Computed values

Calculations on half-Heusler CePdBi with HSE06 yield a computed Eg (direct) of 1.09 eV.
Calculations on trigonal CaNpTiO6 [P-31c, #163] with r2SCAN yield an electron effective mass in the ab plane of 9.3 mₑ.
Calculations on monoclinic Fe3Pt7 [C2/m, #12] with r2SCAN yield an atomic volume of 14.6 Å^3/atom.
Calculations on Na2HAt [P4/nmm] with HSE06 yield a computed bandgap energy of 3.97 eV.